Q: What does AM05 give for the (100) surface of Sc3InN4 (I4/mmm) (4.5 Å film)?
A: The ionization potential is 3.7 eV.

Q: What does PBEsol give for the (110) surface plane of chalcopyrite AGS (I-42d) (8.2-Å-thick slab)?
A: The ionization potential is 6.0 eV.